c-silicon, pair made of an interstitial carbon atom and substitutional sulfur, charge +1, spin 1/2, about Cs symmetry, nucleus: Si with 1 C at 1.89 Å and 3 Si at 2.34 to 2.43 Å, 1.89 Å from the atom with the most spin by r²SCAN on HSE06 geometries (remark: the isotropic part lacks core polarization) => isotropic ²⁹Si hyperfine coupling a 24.2 MHz, axial ²⁹Si hyperfine coupling b (A∥ = a + 2b) 1.06 MHz
scission of Al(CH3)3F* into Al(CH3)3* and F* on γ-TiAl(110) terminated by Al by rev-vdW-DF2 (remark: the surface itself rearranges; DFT didn't follow the whole path; further bonds break past the saddle) => Al-F distance in the transition state (breaking bond) 2.10 Å, magnitude of the transition state's imaginary frequency (rigid slab) 93 cm-1, net Bader charge on the adsorbate in the transition state -1.10 e, zero-point correction to the forward barrier 0.00 eV
α-cristobalite SiO2(101) with 4.9 single silanols per nm², band of the rock of CH3 bonded to N (the 2nd highest in wavenumber of 3 such; one mode per cell) at the reacting site after the step O-Hf(C5H5)(NMe2)2* → O-HfH(C5H5)(NMe2)* + MeN=CH2 (earlier: HfCp(NMe2)3 binds at O-H and loses NMe2 as HNMe2), 1.6 nm² cell by DFT (PBEsol) (remark: not checked against measurements; the product may have lower forms; rough, from few k-points) => infrared intensity (per cell, summed over both in-plane directions) 2.7 km/mol
m-hafnia, pair made of an oxygen monovacancy and a fluorine atom occupying an oxygen lattice site, charge 0, spin 1/2, on the O site with 4 Hf at a mean 2.20 Å and the O site with 3 Hf at a mean 2.08 Å, about C1 symmetry, nucleus: Hf with 6 O at 2.08 to 2.23 Å, 3.28 Å from the atom with the most spin by r²SCAN on HSE06 geometries => net spin on the atom (in its Voronoi cell) 0.142 electrons